Calculated properties

crystal  symmetry  functional  remark  hole effective mass mh* harmonically averaged over directions [m₀]
F6 Rb2 Si1  Fm-3m, #225  MS2  doubtful  9.299